{"compound": "BN", "space_group": "F-43m, no. 216", "system": "substitutional carbon impurity at the boron site (C_{B}), charge 0, spin 1/2, about C3v symmetry, nucleus: B with 4 N at 1.55 to 1.60 Å, 2.56 Å from the atom with the most spin, mean of 6 alike", "method": "PBEsol on HSE06 geometries", "remark": "this charge is never the stable one", "¹¹B Fermi contact term A_iso [MHz]": 3.57, "b(¹¹B) (A∥ = a + 2b) [MHz]": 1.02, "¹¹B nuclear quadrupole coupling eQV_zz/h [MHz]": 0.47, "Voronoi spin population of the atom [electrons]": 0.011}
{"compound": "dissociative ionization of gaseous V(NH2)3 to V(NH2)2⁺ + NH2 + 2e⁻ by electron impact", "method": "CCSD(T)//ωB97X-D3(BJ)", "remark": "not checked against measurements", "thermodynamic energy threshold E_thr at 0 K [eV]": 10.47}
{"compound": "substitutional Sb at the Al site 2.1 Å below the Al/Co-terminated CoAl(110) surface", "method": "RPBE on rescaled rev-vdW-DF2 geometries", "remark": "the same calculation in rev-vdW-DF2 missed its lab check on pure metals", "substitution energy E_sub with SbH3 gas minus 3/2 H2 as the Sb reservoir and solid Al as the Al reservoir [eV]": 0.72, "seg. energy (ref. like site at depth 4.1 Å, negative favors this site) [eV]": -0.38}
{"compound": "gaseous GeCl2(NMe3)", "system": "name: dichloro(trimethylamine)germanium", "method": "B2GP-PLYP-D3(BJ)//ωB97X-D3(BJ)", "remark": "not checked against measurements", "vertical IP [eV]": 8.77, "ionization energy (adiabatic) [eV]": 8.13, "EA (adiabatic, anion made up of loosely associated fragments) [eV]": 0.39, "VDE of the anion (dissociated into weakly bound fragments) [eV]": 1.78}
{"compound": "a-Ta2O5 slab with 4.7 surface OH per nm²", "system": "inhibitor layer of aniline (bound by aniline + OH* → C6H6N* + H2O), in-plane cell area 1.27 nm²", "method": "r2SCAN+rVV10", "remark": "this method missed its lab check on layers' densities and losses; one patch of a glass that a learned potential made; the full layer is unfavourable at 200 °C and 100 Pa; the slab has a lower form", "ΔE_rxn per added molecule, 3.1 → 3.9 nm⁻² [eV]": 0.34}
{"compound": "gaseous YH(NHMe)2⁺", "system": "doublet, cation of: hydridobis(methylamido)yttrium", "method": "ωB97X-D3(BJ)", "r(Y-H) (center to ligand) [angstrom]": 1.951, "shortest Y–N bond length (central atom to ligand) [angstrom]": 2.054, "maximum Y–N distance (central atom to ligand) [angstrom]": 2.374, "minimum H-Y-N angle [°]": 100, "max. bond angle H-Y-N [°]": 116, "nitrogen–yttrium–nitrogen angle [°]": 98}
{"compound": "amorphous SiO2 with 4.1 OH per nm²", "system": "(cyclopentadienyl)trimethoxohafnium adsorbed on a full inhibitor layer of bis(dimethylamino)dimethylsilane (bound by SiMe2(NMe2)2 + H* → SiC4H12N* + C2H7N; 2.1 per nm²), 1.45 nm² cell", "method": "transition-state theory on ωB97M-V//r2SCAN+rVV10", "remark": "not checked against measurements; one patch of a glass that a learned potential made; the slab has a lower form; with estimated vibrations", "Arrhenius Ea for molecular desorption at 250 °C [eV]": 0.81, "log10 of the rate constant for non-dissociative desorption in s⁻¹ at 150 °C": 8.7, "log10 of the rate constant for non-dissociative desorption in s⁻¹ at 250 °C": 10.5, "log10 of the rate constant for non-dissociative desorption in s⁻¹ at 350 °C": 11.8}
{"compound": "Sn on Ga's site with added H near the interface of amorphous SiO2 on amorphous InGaZnO4 (model 2)", "system": "2.5 Å into the amorphous InGaZnO4 from interface 1", "method": "HSE06", "remark": "one site in one model", "integrated spin density in charge state +2 [μ_B]": 0.00}
{"compound": "glassy InGaZnO4", "system": "O atom (bonded to 1 Ga and 2 Zn; to 1 In, 1 Ga and 2 Zn without the defect; 3.02 Å from the defect) at an O vacancy (charge 0; the missing O was bonded to 1 Ga and 2 Zn; nearest metals Ga at 1.5 Å, Zn at 1.5 Å, Zn at 2.2 Å, Ga at 3.2 Å and Ga at 3.6 Å)", "method": "r2SCAN", "remark": "such values missed their lab check; a learned potential made the glass; the sign means little, as η is near 1", "¹⁷O C_Q [MHz]": 3.49, "electric field gradient asymmetry parameter": 0.93}
{"compound": "bixbyite In2O3", "space_group": "Ia-3", "system": "N on O's site, neutral, 1 unpaired electron", "method": "HSE06", "on-site force constant of N along the softest direction [eV/Å²]": 6.4, "middle eigenvalue of the on-site force-constant matrix of N [eV/Å²]": 10.4, "on-site spring constant k_max of nitrogen in the direction of greatest stiffness [eV/Å²]": 18.8}
{"compound": "lanthanum- and titanium-doped Pca2_1 ZrO2 with the two dopants on 12.5% and 6.25% of the cation sites respectively and 3.12% of the O sites vacant for charge compensation", "system": "zero external stress, one Zr26La4Ti2O62 SQS supercell, one domain, index 1 for the long axis and 3 for the polar axis, pointing along P relative to fluorite", "method": "HSE06", "remark": "not checked against measurements; the polar phase is strongly distorted", "stiffness matrix element C44 [GPa]": 34, "stiffness matrix element C55 [GPa]": 49, "stiffness matrix element C66 [GPa]": 62}
{"compound": "I41/amd TiO2 (anatase) as a freestanding (001) slab 6 cation layers thick", "system": "2 by 2 cell, each surface having taken up 3 HCl for every 57 Å²", "method": "one-shot HSE06 on r2SCAN+rVV10 orbitals and geometries", "remark": "this method missed its lab check; sensitive to the arrangement of H; the k-mesh can miss a band edge", "ionisation energy I from bulk Ev at the face with higher E_vac [eV]": 9.15, "ionisation energy I from bulk Ev at the face with lower E_vac [eV]": 9.12}
{"compound": "clean Ru(0001)", "system": "reaction C2H5O* + H2O → EtOH + OH* at a full inhibitor layer of ethanol (bound by EtOH → C2H5O* + ½ H2; 5.7 per nm²), supercell area 1.57 nm², p_gas = 10 Pa", "method": "transition-state theory on optB88-vdW//r2SCAN+rVV10", "remark": "r2SCAN+rVV10 missed its lab check on layers' densities and losses; a barrierless path may exist; includes a rearrangement of the surface; the loss may only thin the layer", "log10(net TOF / s⁻¹) at 150 °C, without competing reactions": 1.1, "log10(net TOF / s⁻¹) at 250 °C, without competing reactions": 2.0, "log10(net TOF / s⁻¹) at 350 °C, without competing reactions": 2.3, "log10(net TOF / s⁻¹) at 450 °C, without competing reactions": 2.2}
{"compound": "amorphous In-Ga-Zn oxide (In:Ga:Zn = 1:1:2)", "system": "O atom (bonded to 2 In and 2 Zn; 3.40 Å from the defect) at an O vacancy holding one H (charge -1; as H on metal; the missing O was bonded to 3 In and 1 Zn; nearest metals Zn at 1.9 Å, In at 2.2 Å, In at 2.6 Å, In at 3.1 Å and Zn at 3.7 Å)", "method": "LAK on r2SCAN geometries", "remark": "such values missed their lab check; a learned potential made the glass; metals trap two of the electrons, and in HSE06 such forms are almost never as stable as charge +1; includes a lasting rearrangement of the glass; the sign means little, as η is near 1", "¹⁷O C_Q [MHz]": -1.47}
{"compound": "amorphous Si3N4 slab terminated by NH2 (4.3 nm⁻²) and NH (4.3 nm⁻²)", "system": "C atom (bonded to H and 2 C; one of 3 alike) of intact adsorbed pyridine, adsorption density 0.86 nm⁻²", "method": "PBEsol ΔSCF on r2SCAN+rVV10 geometries", "remark": "not checked against measurements; one small patch, and a learned potential made the glass; the surface is metastable, as it has a lower form; less sure, as electrons probably drifted into a level that the hole pulls down", "core-level C 1s binding-energy shift (relative to C bonded to H and 2 C in gaseous pyridine, 1.39 and 1.39 Å from its heavy neighbours) [eV]": -1.06}
{"compound": "W-site Ga in free-standing 2H-WSe2 single layer", "method": "r2SCAN+rVV10 + SOC", "remark": "such values missed their lab check", "(-2/-1) double acceptor level above the valence band [eV]": 1.56, "(-2/-1) double acceptor level below the conduction band [eV]": -0.14, "ε(-1/-2) − E_vac [eV]": -3.53}
{"compound": "COH(a) → OH(a) + C(a) on the iridium (211) surface", "method": "RPBE//rev-vdW-DF2", "remark": "not checked against measurements", "ΔE_rxn (species adsorbed separately) [eV]": 0.10}
{"compound": "encounter complex of ZrCl4 and SiCl2 preceding the gas-phase insertion that yields Zr(SiCl3)Cl3", "system": "calculated as a singlet", "method": "ωB97X-D3(BJ)", "S − S(separated reactants) at 298 K and 1 bar [J/(mol K)]": -177.4, "r(Zr–Cl) for the extra bond linking the two reactants [angstrom]": 2.68, "MBO of the extra Zr–Cl bond between the two reactants": 0.42, "Hirshfeld fragment charge (first reactant) [e]": -0.11}
{"compound": "zinc-blende Ge0.5Si0.5", "system": "substitutional copper impurity at the silicon site (Cu_{Si}), under the most favourable growth conditions for the dopant, Δμ_Cu = -0.1 eV and Δμ_Si = 0 eV relative to the elemental phases", "method": "r2SCAN with HSE06 band edges + a polaron self-interaction correction", "remark": "not checked against measurements", "formation energy E_f of the defect with charge 0 for a Fermi level at the top of the valence band [eV]": 1.83}
{"compound": "W at the grain boundary of a Σ7 (321)[-111] symmetric tilt bicrystal of bcc Mo", "system": "taking the place of molybdenum atoms, 1.08 solute atoms per square nanometre", "method": "r2SCAN", "remark": "the solute's site lies off the boundary plane", "shortest W–Mo interatomic distance [angstrom]": 2.70, "net Bader charge of the W solute atom [e]": -0.14, "Δδn (normal expansion, relative to clean GB) [angstrom]": 0.00}
{"compound": "NiCl2/SiH3Cl thermal ALD of NiSi2 (NiCl2 dosed first) on Si-terminated NiSi2(111)", "system": "doses: 10 Pa for 2 s then 100 Pa for 10 s, with 5 s purges", "method": "a mean-field microkinetic model on optB88-vdW//rev-vdW-DF2 (worse than guessing on published processes)", "remark": "this model missed its lab check; growth from the precursor alone may be false; some by-products' volatility is assumed; saturation is unsure, as dense layers rebuild the surface; self-limited growth, off the film's composition; the amount may depend on the film's assumed reach", "net growth per cycle (GPC) of Ni at 200 °C [atoms/nm²]": 7.8, "net growth per cycle (GPC) of Si at 200 °C [atoms/nm²]": 7.2}
{"compound": "HF2⁻ attack on Ge(GeH3)2(SiH3)–H (molecular model of SiGe) in water with rupture of the Ge–H bond", "system": "3 more waters included explicitly, 1 mol dm⁻³ etchant, proceeds directly with no adduct", "method": "ωB97M-V/SMD//B3LYP-D4", "remark": "this method missed its lab check", "electronic complexation energy (reactant complex minus separated reactants) [kJ mol⁻¹]": -26.4, "electronic energy of the transition state relative to the separated reactants (Ge-F forms, Ge-H breaks and H transfer) [kJ/mol]": 80.5, "ΔE_elec of the product complex vs. separated reactants [kJ mol⁻¹]": -14.8}
{"compound": "the second intermediate in the aqueous cleavage of the Si-O bond of SiF2-O in the ring SiF2O(SiH2O)2 (a cluster model of strained SiO2) by water (helped by H3PO4)", "system": "3 further explicit waters, etchant at 1 mol/L, associative path; at this point: adduct", "method": "B3LYP-D4/C-PCM", "internuclear distance of the scissile Si–O bond to the leaving group [angstrom]": 1.781}
{"compound": "hexagonal La2O3", "space_group": "P-3m1", "system": "C on La's site", "method": "r2SCAN with HSE06 band edges", "remark": "r2SCAN misplaces the host's 4f levels; the host's gap may be too narrow; this method missed its lab check", "(-1/+1) transition level above the valence band [eV]": 3.91, "(-1/+1) transition level below the conduction band [eV]": 1.37}
{"compound": "wurtzite GaN", "space_group": "P6_3mc, no. 186", "system": "boron–vacancy complex (B_{Ga}–Va_{Ga}), total spin moment of 1 μB in the +2 charge state and 0 μB in the +1 charge state, with a metastable structure in the +1 charge state", "method": "r2SCAN", "remark": "the same atoms are lower as another defect; the spin is unsure; may be a broken-symmetry spin state; one charge would lose its carrier to a band; such values missed their lab check", "effective phonon frequency ħΩ for charge state +2 in the +2/+1 configuration coordinate diagram [meV]": 32, "relaxation energy in charge state +1, from the equilibrium geometry of charge state +2 [eV]": 0.45, "Huang–Rhys factor in charge state +1, starting from the geometry of charge state +2": 12, "effective phonon frequency ħΩ for charge state +1 in the +2/+1 configuration coordinate diagram [meV]": 30, "PL band width W(0 K) for electron capture by the +2 state [eV]": 0.32}
{"compound": "an isolated pair of neutral Mg and Ga atoms", "system": "lowest electronic state found, head-on collision, by centre-of-mass energy", "method": "scalar-relativistic Hartree-Fock", "remark": "not checked against measurements", "r_min at 1000 eV [angstrom]": 0.4513, "r_min at 3000 eV [angstrom]": 0.2983}
{"compound": "gas-phase reaction InH2(hmds) → InH + SiMe3(NHSiMe3)", "system": "hmds: bis(trimethylsilyl)amido", "method": "transition-state theory on PBE0-D3(BJ)", "remark": "not checked against measurements", "log10 of the first-order rate coefficient at the high-pressure limit, in s⁻¹, at 200 °C": -6.6, "log10 of the first-order rate coefficient at the high-pressure limit, in s⁻¹, at 300 °C": -3.1, "log10 of the first-order rate coefficient at the high-pressure limit, in s⁻¹, at 400 °C": -0.7}
{"compound": "Ge(100) slab with Br surface coverage of 4.7 atoms per square nanometre, built from the bare p(2×2) surface with buckled dimers", "system": "removal of one surface atom as GeBr2(g), 1.28 nm² slab cell", "method": "rev-vdW-DF2//r2SCAN+rVV10", "remark": "not checked against measurements; an upper bound", "energy cost of removal at the easiest site found, with any ligands abstracted from the surface [eV]": 2.65}
{"compound": "a-Al2O3 slab with 7.2 surface OH per nm²", "system": "reaction O-H* + SiH4 → O-SiH3* + H2, supercell area 1.11 nm², p_gas = 10 Pa", "method": "transition-state theory on HSE06-D3(BJ)//r2SCAN+rVV10", "remark": "r2SCAN+rVV10 missed its lab check on sticking probabilities; a higher saddle may lie on the way; an unconfirmed saddle; an upper limit; from a constrained structure, not a true saddle; one patch of a glass that a learned potential made; other bonds change too; the slab has a lower form", "log10 of the backward rate constant (s⁻¹) at 250 °C": 0.5, "log10 of the probability of reaction per gas-surface collision at 250 °C": -6.8}
{"compound": "a-InGaZnO (In:Ga:Zn = 2:1:1)", "system": "O atom (bonded to 2 In, 1 Ga and 1 Zn; 2.71 Å from the defect) at an O vacancy (charge +2; the missing O was bonded to 3 In; nearest metals In at 2.2 Å, In at 2.5 Å, Ga at 2.7 Å, Zn at 2.7 Å and Zn at 2.8 Å)", "method": "r2SCAN", "remark": "such values missed their lab check; a learned potential made the glass; includes a lasting rearrangement of the glass", "¹⁷O C_Q [MHz]": 2.32, "electric field gradient asymmetry parameter": 0.55}
{"compound": "4H-SiC", "space_group": "P63mc", "system": "Fe on Si's site, 4H polytype, charge -2, spin 2, on the hexagonal site of Si, about Cs symmetry, nucleus: C with 3 Si at 1.81 to 1.82 Å and 1 Fe at 2.05 Å, 2.05 Å from the atom with the most spin", "method": "DD-PBE0 on HSE06 geometries", "remark": "sensitive to the k-mesh", "carbon-13 contact hyperfine coupling [MHz]": -1.65, "¹³C anisotropic hyperfine parameter b (A∥ = a + 2b) [MHz]": 1.44, "Voronoi spin population of the atom [electrons]": 0.049}
{"compound": "pristine C54 TiSi2(001)", "system": "surface Ti atom (bonded to 8 Si, and to F of the adsorbate; 0.1 Å above the adsorbate-free surface's top heavy atom; one of 4 alike) beside reacted MoF6 (split into F4Mo (on Si and Ti) and 2 × F (on Ti)), adsorption density 0.64 nm⁻²", "method": "RPBE ΔSCF on r2SCAN+rVV10 geometries", "remark": "its lab check passed, but had no case like this; the thin slab distorts; the surface is metastable, as it has a lower form; other products may be lower", "Ti 2p3/2 BE shift from the substrate signal [eV]": 0.87}